First-principles data

According to WC, Sr2BiSbO6 (R-3) (at 2 GPa) has a calculated band gap of 2.31 eV.
At the MACE-MPA-0 (machine-learned potential) level, Ag2ZnSiS2Se2 (C2) shows a lowest zone-center optical phonon frequency (negative if imaginary) of 43.02 cm-1.